Simulation summary

Crystal & Symmetry & Functional & Surface energy [J/m2] \\
\hline
baddeleyite-type NNbO(100) slab & P21/c & r2SCAN & 1.3 \\
rhombohedral SSe4Zn5(11-23) slab & R3m & r2SCAN+rVV10 & 0.7 \\